| Crystal | Case | Method | Remark | Distance from the Zn atom to its nearest neighbour, P (charge 0) [Å] |
|---|---|---|---|---|
| 3C-GaP | zinc interstitial defect (Zn$_\text{i}$) | HSE06 | the guest may have taken a host atom's site | 2.23 |